Simulation summary

PBEsol on rescaled r2SCAN geometries predicts that the B-O interstitial pair in molybdenum (Mo) in Im-3m (supercell of 108 sites, d(B–O) = 2.84 Å, 2 host neighbors in common, CN(B–Mo) = 6, CN(O–Mo) = 4) (remark: not checked against measurements; the interaction reaches far, so further shells and periodic images may matter) has a binding energy (positive if they attract) of 0.370 eV. PBEsol on rescaled r2SCAN geometries gives the Mn-Mn pair (Mn on Ir's site) in Ir in Fm-3m (108-site supercell) (remark: the same calculation in r2SCAN missed its lab check on indium's pairs in Cu and Ag) a binding energy (of the most stable configuration found, positive if they attract) of -0.017 eV. HSE06+rVV10 on r2SCAN+rVV10 geometries gives one V atom on substrate-free monolayer 1H-MoSe<sub>2</sub> with a Mo-centred vacancy complex that includes all six Se neighbours, three from each face (remark: the same calculation in r2SCAN+rVV10 missed its lab check; includes a lasting relaxation of the sheet; the empty opening is metastable) a binding energy (at its deepest site, against the free atom, positive if bound) of 6.27 eV and an energy relative to an adatom on the pristine sheet (at its deepest site) of -4.66 eV. r2SCAN+rVV10 predicts that Ga adatom on freestanding 1H-MoS<sub>2</sub> (monolayer) with one Mo atom substituted by Re (remark: this method missed its lab check) has a binding energy (at its deepest site, against the free atom, positive if bound) of 1.67 eV, an energy relative to the free atom (at the transition state for passing through) of 2.33 eV, an energy relative to bulk Ga (at its deepest site) of 1.36 eV, an energy relative to bulk Ga (at the transition state for passing through) of 5.36 eV, an energy relative to an adatom on the pristine sheet (at its deepest site) of -0.25 eV and an energy relative to an adatom on the pristine sheet (at the transition state for passing through) of 3.75 eV. RPBE on rescaled r2SCAN geometries predicts that a pair of substitutional Al and S atoms on the Ru sublattice of ruthenium (Ru) in P6<sub>3</sub>/mmc (96-atom host supercell) (remark: the same calculation in r2SCAN missed its lab check on indium's pairs in Cu and Ag; the interaction reaches far, so further shells and periodic images may matter) has a binding energy (of the most stable configuration found, positive if they attract) of 0.297 eV. RPBE on r2SCAN+rVV10 geometries gives lone zirconium atom on a free-standing one-layer 1H-MoTe<sub>2</sub> membrane with one vacant Te column (two Te atoms missing) (remark: the same calculation in r2SCAN+rVV10 missed its lab check; at its deepest site the atom has taken the place of one Mo, which it pushed off) a binding energy (at its deepest site, against the free atom, positive if bound) of 5.35 eV and an energy relative to an adatom on the pristine sheet (at its deepest site) of -3.58 eV. RPBE on rescaled r2SCAN geometries predicts that the Ru-N pair (Ru on Al's site and interstitial N) in Al in Fm-3m (108-site supercell, 3.45 Å apart, sharing 2 host neighbours, N beside 4 Al) (remark: not checked against measurements; may not be converged with the k-mesh) has a binding energy (positive if they attract) of -0.033 eV. HSE06+rVV10 on r2SCAN+rVV10 geometries predicts that single Nb atom on freestanding 1T-PtS<sub>2</sub> monolayer with two S vacancies at nearest sites on opposite faces (remark: the same calculation in r2SCAN+rVV10 missed its lab check; the empty opening is metastable; at its deepest site the atom has taken the place of one Pt, which it pushed off; a lower state that displaces an atom of the sheet isn't counted) has a binding energy (at its deepest site, against the free atom, positive if bound) of 7.00 eV.